DFT results

[DFT-PBE] CsKNaScF6 (Pmmm) (remark: doubtful: the cell and its end members may not have kept one structure): formation energy referenced to the P4/mmm phases of K2NaScF6 and Cs2NaScF6 = 2.647 meV/atom